First-principles data

Within SCAN, SrAuGa₃ intermetallic in I4mm is found to have a formation energy of -0.67 eV per atom.
Within DFT-PBEsol, Au₂CuAsSe₄ in I4̄2m is found to have a formation energy of 0.04 eV per atom.
Within DFT-r2SCAN, ZnAl₂GeN₄ in I4̄ is found to have a formation energy of -0.96 eV per atom.
Within PET-OMAD-S (machine-learned potential), AlGa₅N₂Sb₄ in P3m1 is found to have a formation energy of 0.15 eV per atom.